Calculated properties

When the (001) surface of Ni2O(SO4) (C2/m) is calculated with r²SCAN+U, the surface energy is 0.46 J/m2.